Simulation summary

the reaction Al(N(CH3)2)2(dmap)* → Al(N(CH3)2)2* + dmap* on Al-terminated NiAl(100), dmap: 1-dimethylamino-2-propoxide by rev-vdW-DF2 (remark: this method puts whole depositions too far uphill) => reaction energy (each species adsorbed separately) -0.36 eV
c-elemental silicon, complex formed by substitutional Au and substitutional Ga, M_tot = 1 μ_B at q = -1, M_tot = 0 μ_B at q = -2 by HISS => mass-weighted displacement ΔQ between the charge states (-1/-2) 2.31 amu^½ Å, largest displacement of an atom between the charge states (-1/-2) 0.11 Å
elimination of one N(CH3)2 ligand from surface-bound Al(N(CH3)2)2(ethylcyclopentadienyl), leaving Al(N(CH3)2)(ethylcyclopentadienyl)* and N(CH3)2* on the Al/Co-terminated (110) face of CoAl by rev-vdW-DF2 (remark: this method missed its lab check; an adsorbate's ring lies on the surface, and has nearly left its metal) => activation barrier from the adsorbed reactant 0.94 eV
IrSi (Pnma), Ge on Ir's site, rich limits set by the pure elements or spontaneous vacancies, ignoring other compounds by r2SCAN (remark: not checked against measurements) => solution energy (Ir-rich, Ge from bulk Ge) 2.19 eV, solution energy (Si-rich, Ge from bulk Ge) 0.73 eV
a-SiO2 carrying 1.4 free OH nm⁻², reaction Si* + 2 BF3(g) → [2 B in Si's place, with 2 F adsorbed]* + SiF4(g) at a top Si atom (originally bonded to 4 O), surface area of 1.45 nm² per cell by RPBE//r2SCAN+rVV10 (remark: not checked against measurements; a state may be metastable; one patch of a glass that a learned potential made; the site is in a strained three-membered ring; the surface is metastable, as it has a lower form) => reaction energy of the conversion -1.76 eV
zinc-blende cadmium(II) telluride, Sb substituting for Cd, M_tot = 0 μ_B at q = +1, M_tot = 1 μ_B at q = 0 by DD-r2SCAN (remark: one vibration describes it poorly; from an extrapolated curve; such barriers missed their lab check, and real ones can be far lower) => Marcus capture barrier (electron capture at charge +1) 0.05 eV
transition state of neutral hydrolysis of the Zr-O bond in Zr(OH)3-OZr(OH)3 (ZrO2 cluster) in aqueous solution, 2 further explicit waters, in pure water, hydrolysis; at this point: Zr-O breaks by B3LYP-D4/C-PCM => Zr-O distance (bond to the leaving group) 3.420 Å, magnitude of the imaginary frequency 71 cm-1
intermediate of the gas-phase ligand exchange NbCp(CO)4 + AlCl3 → NbCl(CO)4 + AlCpCl2, singlet state, old and new bonds both present by r2SCAN-D4//ωB97X-D3(BJ) (remark: not checked against measurements) => enthalpy at 298 K relative to the separated reactants 2.3 kJ/mol
gaseous In(CH2tBu)Cl2, name: dichloro(neopentyl)indium by binary-encounter-Bethe (BEB) theory on G0W0 levels//ωB97X-D3(BJ) (remark: not checked against measurements) => electron-impact ionization rate coefficient (Maxwellian electrons, kT = 2 eV) 4.7e-16 m³/s, electron-impact ionization rate coefficient (Maxwellian electrons, kT = 3 eV) 4.5e-15 m³/s, electron-impact ionization rate coefficient (Maxwellian electrons, kT = 5 eV) 3.2e-14 m³/s, electron-impact ionization rate coefficient (Maxwellian electrons, kT = 10 eV) 1.7e-13 m³/s
the reaction Si3H8* → SiH3SiH2SiH2* + H* on Ni/Si-terminated NiSi(111) precovered with 0.6 iPr-dad per nm², 1.54 nm² cell, iPr-dad: 1,4-diisopropyl-1,4-diazabutadiene by optB88-vdW//rev-vdW-DF2 (remark: not checked against measurements; an adsorbed state may be short-lived) => reaction energy (each species adsorbed separately) -1.15 eV
SiO2 on Si0.75Ge0.25(001) strained to Si, Si dangling bond (backed by two Si and one Ge, a centre of the Pb family) with added Br near the interface, 0.9 Å into the Si0.75Ge0.25 from interface 1 by r2SCAN (remark: one site in one model; the site was built around H, so may be tight; a lower structure may be missing; not checked against measurements) => passivation reaction energy (negative if exothermic) exchanging atoms with Br2 molecules (Fermi level at mid-gap of Si0.75Ge0.25) -2.17 eV, passivation reaction energy (negative if exothermic) from HBr, releasing 1/2 H2 (Fermi level at mid-gap of Si0.75Ge0.25) -1.64 eV
m-zirconium oxide, complex formed by Mg substituting for Zr and Ta substituting for Zr, charge -2, spin 1/2, about C1 symmetry, nucleus: Ta with 7 O at 2.00 to 2.25 Å, part of the defect and with the most spin by r2SCAN on HSE06 geometries => net spin on the atom (in its Voronoi cell) 0.573 electrons
monoclinic hafnium dioxide, complex formed by N substituting for O and Li at an interstitial site, charge state -1, total spin 1/2, O site with CN = 4 (avg. O–Hf 2.20 Å), point group ≈ C1 by r2SCAN on HSE06 geometries (remark: this charge is never the stable one) => net spin on all the Hf atoms 0.55 electrons, net spin on all the Li atoms 0.15 electrons, net spin on all the N atoms 0.00 electrons, net spin on all the O atoms 0.30 electrons
one helium atom introduced into the amorphous Ta2N structure, in one cell, at the highest saddle of the easiest endless path, with nearby atoms Ta 1.91, Ta 1.95, N 2.13, Ta 2.21 Å away by r2SCAN (remark: a learned potential made the glass; no mode is imaginary here, as the unstable one also moves the host) => vibrational frequency of He in the fixed host (lowest of three modes) 400 cm⁻¹, vibrational frequency of He in the fixed host (middle of three modes) 544 cm⁻¹, vibrational frequency of He in the fixed host (highest of three modes) 773 cm⁻¹
HfO2-on-GaN heterostructure with (0001) substrate orientation, Ga atom (bonded to 3 N at 1.99 to 2.00 Å; 0.0 Å from the defect's centre; 0.7 Å into the GaN from the interface at the Ga face (0001) of GaN) at a Ga dangling bond (backed by three N) (charge 0; spin moment 1 μB; 0.7 Å into the GaN from the interface at the Ga face (0001) of GaN) in a stack by r2SCAN ΔSCF on HSE06 geometries (remark: atoms' shifts narrowly missed their lab check; one small model of the interface; the mean of any spin-split line) => core-level Ga 2p binding-energy shift (relative to the same atom without the defect) -0.04 eV
Ag3Sn (Pmmn), D0a, b < c < a, uniaxial tension along [001], other stresses relaxed by r2SCAN (remark: past the first instability in r2SCAN) => volume change (at 17.5% tensile strain) 6.1 %, volume change (at 20% tensile strain) 6.9 %, volume change (at 22.5% tensile strain) 7.7 %, volume change (at 25% tensile strain) 8.4 %, volume change (at 27.5% tensile strain) 9.0 %
a Ga dangling bond (backed by three As) near the interface of Al2O3 on In0.5Ga0.5As(110), 1.2 Å into the In0.5Ga0.5As from interface 1, the upper (110) face of In0.5Ga0.5As against Al2O3, total charge 0, reaction: Ga• + NH3 → Ga-NH2 + H by HSE06 (remark: one path at one site in one model; the dangling bond's spin starts on another atom; the released atom ends up bonded, not free; not checked against measurements) => forward barrier 1.15 eV, reverse barrier 1.82 eV, reaction energy (final less initial state) -0.67 eV
In-Ga-Zn oxide (amorphous, 2:3:1 metal atomic ratio), 11 O atoms (those within 4 Å of the defect) at an O vacancy holding one H (charge +1; as H on metal; the missing O was bonded to 3 In; nearest metals In at 2.0 Å, In at 2.1 Å, In at 2.4 Å, Ga at 3.1 Å and Zn at 3.3 Å) by r2SCAN (remark: not checked against measurements; a learned potential made the glass; without the cell's charged background, about 0.2 eV higher per unit of positive charge) => mean initial-state O 1s binding-energy shift (relative to the same atoms without the defect) 0.12 eV
clean hexagonal La2O3(0001), ordered monolayer of the carboxylic acid C5H10O2 (R-COOH → RCOO* + H*, R = butyl, H* on a surface anion), molecules packed at 3.74 per nm², 2 to a cell by optB88-vdW on rev-vdW-DF2 geometries (remark: this kind of calculation missed its lab check; such changes were mostly too negative; includes a rearrangement of the surface) => change in work function on coating (the step in the vacuum level, with no band bending) -0.93 eV
the gas-phase oxidative addition RhCl(CO) + Cl2 → RhCl3(CO) by r2SCAN-D4//ωB97X-D3(BJ) (remark: the same calculation in ωB97M-V missed its lab check on transition metals' reaction enthalpies) => reaction enthalpy at 298 K -252.2 kJ/mol
reaction Ru(dmbd)(CO)3* → Ru(CO)3* + dmbd* on Ru(10-15) precovered with 11.8 H per nm², 1.69 nm² cell, dmbd: 2,3-dimethylbutadiene by r2SCAN+rVV10//rev-vdW-DF2 (remark: the same calculation in rev-vdW-DF2 missed its lab check on clean surfaces' barriers; the clean surface was searched harder than the layer; DFT didn't follow the whole path; it binds differently on the clean surface) => energy of the transition state less that on the clean surface, both relative to the gas 2.32 eV
NH3-facilitated splitting of the Si–N linkage of Si(NH2)2(OH)-NH2 (a molecular model of silicon nitride) by water in aqueous media, microsolvated by 3 additional H2O, c(etchant) = 1 mol/L, direct path without an adduct by ωB97M-V/C-PCM//B3LYP-D4 (remark: this method missed its lab check; ωB97M-V's Si-N barriers are far below those from measured etch rates) => Gibbs energy barrier at 25 °C (largest rise from the reactants or any minimum reached first) 72.2 kJ/mol, log10 of the Eyring rate per bond in s⁻¹ (25 °C, 1 mol/L of etchant) 0.1
amorphous Ga-Zn oxide (Ga:Zn = 2:1), O atom (bonded to 2 Ga and 1 Zn; 3.36 Å from the defect) at interstitial H (charge -1; as H on metal; nearest metals Ga at 1.7 Å, Ga at 1.8 Å, Zn at 2.7 Å, Zn at 3.0 Å and Ga at 3.1 Å) by HSE06 on r2SCAN geometries (remark: such values missed their lab check; a learned potential made the glass; usually not the lowest form at this charge) => quadrupole coupling C_Q of ¹⁷O 5.90 MHz
clean InP(111)A-2×2, reaction CBr4(g) → CBr3* + Br* (dissociative adsorption; CBr3 goes to the P atom and Br to the In atom) at two bonded surface atoms (bare In and bare P), 1.80 nm² cell by r2SCAN+rVV10 (remark: not checked against measurements) => adsorption energy before reaction (negative if bound) -0.61 eV, reaction energy (from the separated reactants to the product) -1.35 eV
zinc-blende AlAs (F-43m), Cu on Al's site, in its lowest form at each charge by HSE06 (remark: the spin is unsure; not checked against measurements) => transition level above valence band (0/-1) 0.49 eV, pressure coefficient of the transition level's height above the valence band (0/-1) 2 meV/GPa, pressure coefficient of the transition level's depth below the conduction band (0/-1) -23 meV/GPa
single nickel adatom at an A-type step, with its square microfacet, on Os(0001) by RPBE => energy at the step's foot relative to the terrace -0.931 eV
an intermediate of the gas-phase silylation Rh(hfac)(CO)2 + SiHCl3 → Rh(SiCl3)(CO)2 + Hhfac, singlet, whose only reacting bonds are the old Rh-O and the new Rh-Si; Hhfac: hexafluoroacetylacetone (enol), hfac: hexafluoroacetylacetonate by ωB97M-V//ωB97X-D3(BJ) (remark: not checked against measurements) => enthalpy at 298 K relative to the separated reactants -12.6 kJ/mol
In-Ga-Zn oxide (amorphous, 1:3:2 metal atomic ratio), O atom (neighbours Zn at 1.99 Å (which has 4 O), Zn at 2.03 Å (4 O), Zn at 2.05 Å (4 O), In at 2.11 Å (5 O)), defect-free, melt-quenched sample 5, broadened by 1 eV, energy scale aligned to the experimental peak of ZnO by r2SCAN with a full core hole (remark: such values missed their lab check; a learned potential made the glass) => onset of the O K-edge absorption (where the cross-section reaches 0.25 Mb) 531.73 eV, centroid of the O K-edge absorption (over 528 to 548 eV) 538.41 eV, peak energy of the O K-edge absorption (1st of 3 peaks) 533.7 eV, peak energy of the O K-edge absorption (2nd of 3 peaks) 536.8 eV, peak energy of the O K-edge absorption (3rd of 3 peaks) 544.0 eV
surface reaction cyclo[C(CH3)(SiCl2)CHCHCHCH]* → (MeCp)* + SiCl2* on the Sc/Si-terminated ScSi(010) slab, axes labelled so that c < a < b by rev-vdW-DF2 (remark: this method missed its lab check; the path may rise further; the barrier may be far too high, as the path may not begin at the reactant's lowest pose; only an estimate, as no saddle converged; further bonds break past the saddle) => activation barrier from the adsorbed reactant 0.26 eV
HCOOH* → HCO* + OH* on the Ir(111) surface with 1.9 (Cp) nm⁻² preadsorbed, in-plane cell area 1.61 nm² by RPBE//rev-vdW-DF2 (remark: the layer has a lower arrangement that the search missed; any barrier to entering the layer is left out) => energy of the transition state relative to the gas-phase reactant 0.74 eV
Si–O bond cleavage in SiF3-OSi(OH)3 (a cluster model of SiO2) by HF2⁻ in aqueous solution, no added explicit water, 1 mol L⁻¹ etchant, associative reaction path by r2SCAN-D4/SMD//B3LYP-D4 (remark: this method missed its lab check; with so few waters the barrier may be far off) => Gibbs energy barrier at 25 °C (largest rise from the reactants or any minimum reached first) 49.7 kJ/mol, log10 of the Eyring rate per bond in s⁻¹ (25 °C, 1 mol/L of etchant) 4.1
a free-standing (011) film of 8 cation layers cut from polar orthorhombic (Pca21) Hf0.5Zr0.5O2, polar axis c, Hf and Zr in alternate planes, 1×2 cell, with 1 × (OH⁻ added on the positive face and H⁺ added on the negative face) per 75 Å² cell by r2SCAN+rVV10 (remark: not checked against measurements; sensitive to the arrangement of H) => vacuum level at the polarization's positive face minus that at its negative face -0.11 eV